Crystal  Space group  Functional  Theoretical direct gap Eg^dir [eV]
monoclinic NaCdF₄  P2₁/c  hybrid DFT (HSE06)  1.54